{"compound": "a-InGaO (In:Ga = 2:1)", "system": "Ga atom (bonded to 5 O; to 4 O without the defect; 2.61 Å from the defect) at interstitial H (charge +1; as a hydroxyl; nearest metals Ga at 2.5 Å, Ga at 2.6 Å, In at 2.7 Å, In at 2.8 Å and In at 2.9 Å)", "method": "r2SCAN", "remark": "such values missed their lab check; a learned potential made the glass", "C_Q (e²qQ/h) of ⁷¹Ga [MHz]": 17.9, "EFG tensor asymmetry": 0.65}